Calculations on Sr4ZnCdBi4 (Cm) (+3.6% biaxial strain in the (001) plane, other dimensions held) with DFT (PBEsol) yield an energy difference ΔE with respect to the unstrained lattice of 22.44 meV/atom and a mean biaxial stress (tension positive) of 2.731 GPa.
With DFT (r2SCAN), we obtain for tetragonal ZnCN2 (I-42d) (ε = -1.5% along [110], all other strain components zero) an energy difference ΔE with respect to the unstrained lattice of 0.860 meV/atom and an axial stress under uniaxial loading (tensile positive) of -1.411 GPa.
Calculations on orthorhombic SiSSe (Ima2) ((010) biaxial strain, ε_∥ = +2%, ε_⊥ = 0) with PET-OMAD-S+D3(BJ) (machine-learned potential) (remark: doubtful: it relaxed to a cell whose proportions differ from the given one's by over 8%) yield an energy difference ΔE with respect to the unstrained lattice of 4.031 meV/atom and a mean biaxial stress (tension positive) of 1.276 GPa.
With PET-OMat-S (machine-learned potential), we obtain for monoclinic Ba4PI4Br (C2/m) ((100) biaxial strain, ε_∥ = +1.6%, ε_⊥ = 0) an energy difference ΔE with respect to the unstrained lattice of 2.369 meV/atom and a mean biaxial stress (tension positive) of 0.476 GPa.
Calculations on rhombohedral BeRb2Cs2AsP (R3m) ((0001) biaxial strain, ε_∥ = +2.25%, ε_⊥ = 0) with DFT (r2SCAN) yield an energy difference ΔE with respect to the unstrained lattice of 4.297 meV/atom and a mean biaxial stress (tension positive) of 0.728 GPa.
Calculations on PNO (Cc) (+3% biaxial strain in the (001) plane) with vdW-DF-C09 yield an energy difference ΔE with respect to the unstrained lattice of 4.190 meV/atom and a mean biaxial stress (tension positive) of 1.892 GPa.
Calculations on orthorhombic AlInSbBi (Pmm2) (biaxial ε_∥ = -2.4%, (010) plane) with DFT (r2SCAN) yield an energy difference ΔE with respect to the unstrained lattice of 11.03 meV/atom and a mean biaxial stress (tension positive) of -2.220 GPa.
With DFT (LDA), we obtain for orthorhombic AlY2N3 (Immm) ((010) biaxial strain, ε_∥ = +2.4%, ε_⊥ = 0) an energy difference ΔE with respect to the unstrained lattice of 20.48 meV/atom and a mean biaxial stress (tension positive) of 10.15 GPa.